SnSiGe (No. 8), (100)-plane biaxial strain: +1.6%, cell clamped out of plane
functional: DFT (r2SCAN)
E(ε) − E(0): 6.453 meV/atom
average in-plane stress (tensile positive): 2.448 GPa

WMoO6 (No. 38), sheared by +1.2% between the [100] and [010] axes
functional: DFT (PBEsol)
E(ε) − E(0): 0.385 meV/atom
shear stress component: 0.740 GPa

InCu7O4 (No. 12), (001) biaxial strain, ε = +0.75%
functional: DFT (r2SCAN)
E(ε) − E(0): 0.125 meV/atom
average in-plane stress (tensile positive): 0.328 GPa

Ga3AlO6 (No. 8), (010) biaxial strain, ε = -1%
functional: MACE-MPA-0+D3(BJ) (machine-learned potential)
E(ε) − E(0): 2.362 meV/atom
average in-plane stress (tensile positive): -3.714 GPa

Fe2CoPd (No. 123), (001)-plane biaxial strain: -3.6%, cell clamped out of plane
functional: DFT (PBE)
remark: doubtful
E(ε) − E(0): 40.87 meV/atom

Sn5Sb (Cm), +3.38% shear strain between [010] and [100]
functional: PET-OMAD-S (machine-learned potential)
E(ε) − E(0): 1.402 meV/atom
shear stress component: 0.506 GPa

Hf2Ti2C3N (No. 160), uniaxial [1-100] strain of +1.6%
functional: PET-OMAD-S (machine-learned potential)
E(ε) − E(0): 3.407 meV/atom
applied uniaxial stress (σ > 0 for tension): 6.267 GPa

α-Si3N4 (No. 159), sheared by +3% between the [11-20] and [0001] axes
functional: DFT (PBE)
E(ε) − E(0): 3.738 meV/atom
shear stress component: 3.729 GPa

CdHgZn2S4 (No. 156), (0001) biaxial strain, ε = -1%
functional: Stillinger-Weber (force field)
E(ε) − E(0): 2.029 meV/atom
average in-plane stress (tensile positive): -1.458 GPa

ε-GaSe, uniaxial ε_[11-20] = +2.4%, ε⊥ = 0
functional: PBE+D3(BJ)
E(ε) − E(0): 3.591 meV/atom
applied uniaxial stress (σ > 0 for tension): 2.076 GPa

InGa2Al2As5 (Cm), +2% biaxial strain in the (001) plane, other dimensions held
functional: DFT (PBE)
E(ε) − E(0): 8.209 meV/atom
average in-plane stress (tensile positive): 2.612 GPa

Sr2GaNbO6 (No. 123), sheared by +1.2% between the [100] and [001] axes
functional: DFT (PBE)
E(ε) − E(0): 0.514 meV/atom
shear stress component: 1.054 GPa